Formula, Space group, Theory, Remark, Formation energy per atom [eV/atom]
Cs₃K₂RbS₆, "Imm2, no. 44", MACE-MPA-0 (machine-learned potential), doubtful: it relaxed to a cell whose proportions differ from the given one's by over 8%, -0.9